Calculated properties

r²SCAN+rVV10 with HSE06 band edges run on rhombohedral Ag₃AsSe₃(112̄0) covered by bcc Na(110) (remark: this method failed a lab check: a barrier's change between two metals on one substrate) finished: n-type Schottky barrier height = 0.199 eV, p-type Schottky barrier height = 1.15 eV